[r²SCAN] MgV2O5 (Cmcm): longest V–neighbour distance in the first coordination sphere = 1.633 Å
[r²SCAN+D3(BJ)] V2ReS6 (Cm), ε_[010] = +1.5%, uniaxial: longest V–neighbour distance in the first coordination sphere = 2.347 Å, ⟨ε⊥⟩ = -0.334 %
[r²SCAN] Zr2TiV6Mn3 (Immm), ε_[001] = +0.5%, uniaxial: longest V–neighbour distance in the first coordination sphere = 3.173 Å, ⟨ε⊥⟩ = -0.150 %
[r²SCAN] CrB-type VB, ε_[010] = -3%, uniaxial: longest V–neighbour distance in the first coordination sphere = 2.247 Å, ⟨ε⊥⟩ = 0.455 %
[HSE06] Ba2VO3H (Immm): longest V–neighbour distance in the first coordination sphere = 2.005 Å
[r²SCAN] Ti2Ta3V3 (Immm): longest V–neighbour distance in the first coordination sphere = 3.174 Å
[PBEsol] VFeIrNi (Pmmm), (001) in-plane biaxial strain of +1% (remark: doubtful): longest V–neighbour distance in the first coordination sphere = 2.585 Å, strain perpendicular to the (001) plane = -0.932 %
[r²SCAN] B19 VPt, at p = 2.5 GPa: longest V–neighbour distance in the first coordination sphere = 2.773 Å, change in cell volume = -0.941 %
[r²SCAN] Zr2V2B3 (C2/m), (010) in-plane biaxial strain of +1%: longest V–neighbour distance in the first coordination sphere = 2.120 Å, strain perpendicular to the (010) plane = -0.615 %
[r²SCAN+D3(BJ)] V2S5 (P21/m), -0.5% uniaxial strain along [010]: longest V–neighbour distance in the first coordination sphere = 2.623 Å
[r²SCAN] Ru2TaVO8 (Imm2), (010) in-plane biaxial strain of -1.2%: longest V–neighbour distance in the first coordination sphere = 1.977 Å, strain perpendicular to the (010) plane = 0.610 %
[r²SCAN+D3(BJ)] FeV2S6 (C2/m), ε_[010] = +2%, uniaxial: longest V–neighbour distance in the first coordination sphere = 2.513 Å, ⟨ε⊥⟩ = -0.576 %
[r²SCAN] MnP-type VS: longest V–neighbour distance in the first coordination sphere = 2.521 Å
[r²SCAN] VPd4Au3 (Fmmm), (001) in-plane biaxial strain of -2%: longest V–neighbour distance in the first coordination sphere = 2.789 Å
[PBEsol] LaV2O6 (C2/m), (010) in-plane biaxial strain of -1.5%: longest V–neighbour distance in the first coordination sphere = 1.964 Å, strain perpendicular to the (010) plane = 0.459 %
[r²SCAN] VPSe (Immm), (001) in-plane biaxial strain of +1.5%: longest V–neighbour distance in the first coordination sphere = 2.797 Å, strain perpendicular to the (001) plane = -0.864 %
[HSE06] SrSbVO5 (P-1), (100) in-plane biaxial strain of -3%: longest V–neighbour distance in the first coordination sphere = 1.743 Å, strain perpendicular to the (100) plane = 1.452 %
[r²SCAN] Ti2VSi3 (Amm2), (010) in-plane biaxial strain of +1%: longest V–neighbour distance in the first coordination sphere = 2.847 Å, strain perpendicular to the (010) plane = -0.866 %
[r²SCAN] Nb3V (Cmcm): longest V–neighbour distance in the first coordination sphere = 3.310 Å
[r²SCAN] Ca3V2O8 (C2/m), ε_[010] = -0.75%, uniaxial: longest V–neighbour distance in the first coordination sphere = 1.732 Å, ⟨ε⊥⟩ = 0.207 %